Compound & Case & Theory & q$_{B}$(reacting In, TS) [e] & q$_{B}$(reacting As, TS) [e] & q$_{B}$(reacting H, TS) [e] & q$_{B}$(reacting C, TS) [e] \\
\hline
otherwise adsorbate-free InAs(110) surface & reaction CH3* + H* → CH4(g) (recombinative desorption) at two top atoms that face each other across a trough (In-CH3 and As-H), 1.57 nm² cell & r2SCAN+rVV10 & 0.87 & -0.64 & 0.09 & -0.41 \\